Calculated properties

With HSE06, we obtain for zirconium-site niobium next to an oxygen-site vacancy (Nb_Zr–V_O) in m-zirconia (charge -1, spin 1, on the O site with 4 Zr at a mean 2.21 Å, about C1 symmetry, nucleus: Zr with 7 O at 2.05 to 2.29 Å, 3.43 Å from the atom with the most spin) (remark: hardly checked against measurements for such a metal; the isotropic part is numerically unsure by about 3 MHz; the isotropic part lacks core polarization) an isotropic component of the ⁹¹Zr hyperfine tensor of -4.67 MHz.